[TASK] an O vacancy near the interface of Al2O3 on Al0.25Ga0.75N(0001), 1.1 Å into the amorphous Al2O3 from interface 2, the N face, (000-1), of Al0.25Ga0.75N against Al2O3, at a site bonded to 3 Al (remark: one site in one model; the glass itself may hold the carrier; the defect moves or rebonds away from this site; the same calculation in HSE06 missed its lab check): transition level above valence band of Al0.25Ga0.75N (0/-1) = 3.61 eV